DFT results

Formula  Case  Theory  Remark  Energy relative to the polar orthorhombic Pca2_1 phase [meV per formula unit]
P21/c monoclinic phase of Hf0.5Zr0.5O2 with Ge dopants on 6.25% of cation sites and Ti co-dopants on 6.25%  0 GPa, Hf14Zr14Ge2Ti2O64 quasirandom supercell, single configuration  DFT-PBEsol  not checked against measurements  -47.3
tetragonal HfO2:Sr,Nb (P42/nmc, 6.25% Sr and 12.5% Nb relative to all cations)  0 GPa, Hf26Nb4Sr2O64 quasirandom supercell, single configuration  DFT-PBEsol  the same calculation in r2SCAN+rVV10 missed its lab check; the tetragonal cell is distorted, and is tetragonal only on average  22.9
tetragonal (P42/nmc) Hf0.5Zr0.5O2 with Al on 12.5% of the cation sites and W on 6.25% of the cation sites  stress-free, one quasi-random Hf13Zr13Al4W2O64 cell  r2SCAN+rVV10  this method missed its lab check; the tetragonal cell is distorted, and is tetragonal only on average  -49.6
Ga/V-codoped Hf0.5Zr0.5O2 in the antipolar Pbca phase, 9.38 cation% Ga and 9.38 cation% V  0 GPa, Hf13Zr13Ga3V3O64 quasirandom supercell, single configuration  r2SCAN+rVV10  not checked against measurements  35.4
(Sc, H)-codoped Pbcn Hf0.5Zr0.5O2 with 6.25% of the cations replaced by Sc and 3.12% of the anions by H  0 GPa, Hf15Zr15Sc2O62H2 quasirandom supercell, single configuration  HSE06 on r2SCAN+rVV10 geometries  not checked against measurements  36.5
non-polar orthorhombic (Pbcn) HfO2 with Sc on 3.12% of the cation sites and V on 3.12% of the cation sites  stress-free, one quasi-random Hf30ScVO64 cell  DFT (LDA)  not checked against measurements  102.2
nonpolar orthorhombic Pbcn polymorph of HfO2 in which Al occupies 3.12% and Y occupies 3.12% of the metal sites while vacancies on 1.56% of the O sites maintain electroneutrality  0 GPa, Hf30AlYO63 quasirandom supercell, single configuration  HSE06 on r2SCAN+rVV10 geometries  not checked against measurements  5.3
Y:HfO2 in the antipolar Pbca phase with 12.5% cation-site substitution and compensating vacancies on 3.12% of the O sublattice, dopants filling adjacent polar-phase (001) cation planes in turn  Hf28Y4O62 supercell, zero stress  r2SCAN+rVV10  not checked against measurements; a more distorted form of the stress-free polar phase is lower  -24.8
Ba/Nb-codoped ZrO2 in the antipolar Pbca phase, 6.25 cation% Ba and 12.5 cation% Nb  0 GPa, Zr26Nb4Ba2O64 quasirandom supercell, single configuration  DFT-PBEsol  not checked against measurements  -13.6
P21/c Hf0.75Zr0.25O2 with 12.5% of the cations replaced by Sc, charge-balanced by O vacancies at 3.12% site concentration  0 GPa, Hf21Zr7Sc4O62 quasirandom supercell, single configuration  DFT (r2SCAN)  not checked against measurements  -54.3
P21/c monoclinic phase of HfO2 with Y dopants on 3.12% of cation sites and P co-dopants on 3.12%  0 GPa, Hf30YPO64 quasirandom supercell, single configuration  DFT-PBEsol  not checked against measurements  -54.5
calcium and molybdenum co-doped o-HfO2 (Pbcn), dopant contents 3.12% Ca and 3.12% Mo of cation sites  0 GPa, Hf30CaMoO64 quasirandom supercell, single configuration  DFT-PBEsol  not checked against measurements  52.4